Calculated properties

We ran r2SCAN on HSE06 geometries on the Zn–Mg complex (Zn_Ga–Mg_Ga) in α-gallium nitride (charge -1, spin 1/2, about C1 symmetry, nucleus: Ga with 4 N at 1.92 to 1.95 Å, 1.92 Å from the atom with the most spin, mean of 2 alike) (remark: the isotropic part lacks core polarization; in a test radical the isotropic part was over 25% off the all-electron value) and found that its A_iso(⁶⁹Ga) is -81.7 MHz and its dipolar hyperfine coupling T(⁶⁹Ga) (A∥ = A_iso + 2T) is -1.97 MHz.
When the Ga–Au complex (Ga_Si–Au_Si) in diamond cubic silicon in Fd-3m (charge +1, spin 1/2, about Cs symmetry, nucleus: Ga with 3 Si at 2.39 to 2.40 Å and 1 Au at 2.64 Å, part of the defect, 4.08 Å from the atom with the most spin) is calculated with PBEsol on HSE06 geometries (remark: the isotropic part lacks core polarization), the A_iso(⁶⁹Ga) is -16.3 MHz and the dipolar hyperfine coupling T(⁶⁹Ga) (A∥ = A_iso + 2T) is 6.13 MHz.
When the Li–Ca complex (Li_Ga–Ca_Ga) in monoclinic gallium oxide (charge 0, spin 1/2, on the Ga site with 4 O at a mean 1.84 Å and the Ga site with 6 O at a mean 2.00 Å, about C1 symmetry, nucleus: Ga with 6 O at 1.92 to 2.18 Å, 2.18 Å from the atom with the most spin) is calculated with r2SCAN on HSE06 geometries (remark: the isotropic part lacks core polarization; in a test radical the isotropic part was over 25% off the all-electron value), the A_iso(⁶⁹Ga) is -18.6 MHz and the dipolar hyperfine coupling T(⁶⁹Ga) (A∥ = A_iso + 2T) is 0.69 MHz.
We ran r2SCAN on HSE06 geometries on Se on As's site next to a vacancy of Ga in zinc-blende GaAs in F-43m (charge -1, spin 1/2, about Cs symmetry, nucleus: Ga with 4 As at 2.43 to 2.48 Å, 2.43 Å from the atom with the most spin, mean of 2 alike) (remark: probably depends on the cell's size; rough, as it's sensitive to the k-mesh; the isotropic part lacks core polarization; in a test radical the isotropic part was over 25% off the all-electron value) and found that its A_iso(⁶⁹Ga) is -24.8 MHz and its dipolar hyperfine coupling T(⁶⁹Ga) (A∥ = A_iso + 2T) is 1.84 MHz.
When Nb substituting for Ga (Nb_Ga) in 3C-gallium phosphide (charge +1, spin 1/2, about D2d symmetry, nucleus: Ga with 4 P at 2.35 to 2.41 Å, 3.88 Å from the atom with the most spin, mean of 4 alike) is calculated with r2SCAN on HSE06 geometries (remark: the isotropic part lacks core polarization; in a test radical the isotropic part was over 25% off the all-electron value), the A_iso(⁶⁹Ga) is 5.76 MHz and the dipolar hyperfine coupling T(⁶⁹Ga) (A∥ = A_iso + 2T) is -0.79 MHz.
We ran DFT-HSE06 on the F–Ga complex (F_i–Ga_Zr) in monoclinic zirconia in P2_1/c (charge -1, spin 1/2, about C1 symmetry, nucleus: Ga with 4 O at 1.90 to 1.97 Å, part of the defect, 3.56 Å from the atom with the most spin) (remark: this charge is never the stable one; the isotropic part lacks core polarization) and found that its A_iso(⁶⁹Ga) is -0.72 MHz and its dipolar hyperfine coupling T(⁶⁹Ga) (A∥ = A_iso + 2T) is 0.29 MHz.